crystal, case, method, remark, I local moment for q = +2 (PAW sphere) [Bohr magnetons], I local moment for q = 0 (PAW sphere) [Bohr magnetons], I local moment for q = -2 (PAW sphere) [Bohr magnetons]
diamond (C), substitutional iodine impurity, r²SCAN, the spin is unsure; this charge state isn't settled, 0.17, 0.18, 0.04